Calculated properties

PBEsol (partly with r2SCAN force constants) + T-matrix and Boltzmann transport run on beta-Ga2O3, Nb_Ga, Ga(oct) site, q = +1, 1 unpaired electron, phonon scattering by free carriers omitted, 1×10^20 cm^-3 defects (remark: the same calculation in r2SCAN missed its lab check on dopants that give free carriers; leaves out scattering by the defect's spin or reorientation) finished: mean phonon-defect scattering rate at 1.5 THz (mass perturbation only) = 0.061 ns⁻¹, mean phonon-defect scattering rate at 2 THz (mass perturbation only) = 0.26 ns⁻¹, mean phonon-defect scattering rate at 3 THz (mass perturbation only) = 1.9 ns⁻¹, mean phonon-defect scattering rate at 4 THz (mass perturbation only) = 7.7 ns⁻¹, mean phonon-defect scattering rate at 6 THz (mass perturbation only) = 4.3 ns⁻¹
HSE06 (partly with r2SCAN force constants) + T-matrix and Boltzmann transport run on 4H-silicon carbide, Mn replacing C, 4H polytype, quasi-cubic (k) C site, charge +1, 2 unpaired electrons, Mn relaxed off the site, like an interstitial beside a vacancy, no free-carrier scattering, 1e20 defects/cm³ (remark: the same calculation in r2SCAN missed its lab check on dopants that give free carriers; leaves out scattering by the defect's spin or reorientation; from a small supercell, whose images affect the defect strongly) finished: mean phonon-defect scattering rate at 2 THz (mass perturbation only) = 0.18 ns⁻¹, mean phonon-defect scattering rate at 3 THz (mass perturbation only) = 1.1 ns⁻¹, mean phonon-defect scattering rate at 4 THz (mass perturbation only) = 4.5 ns⁻¹, mean phonon-defect scattering rate at 6 THz (mass perturbation only) = 57 ns⁻¹, mean phonon-defect scattering rate at 8 THz (mass perturbation only) = 120 ns⁻¹, mean phonon-defect scattering rate at 12 THz (mass perturbation only) = 48 ns⁻¹